First-principles data

Within optB88-vdW//rev-vdW-DF2, decomposition of adsorbed CH3C(N)NCO to adsorbed CH3CN and adsorbed NCO on the Cu(111) surface (remark: the same calculation in rev-vdW-DF2 missed its lab check) is found to have an activation barrier from the adsorbed reactant of 0.53 eV.